DFT results

compound, symmetry, method, result
tetragonal Cr2NiRh9, P4/mmm, r²SCAN, site moments (Cr) 2.69 μB; site moments (Ni) -0.85 μB
monoclinic K2InPuBr6, P21/c, r2SCAN+rVV10, site moments (Pu) 4.80 μB
tetragonal Ba2NF, I41/amd, r²SCAN, energy of formation -1.92 eV/atom
trigonal LiTl2CrCl6, P-3m1, r2SCAN+U+rVV10, hole mass (in the ab plane) 2.4 m_e; hole mass (along c) 11 m_e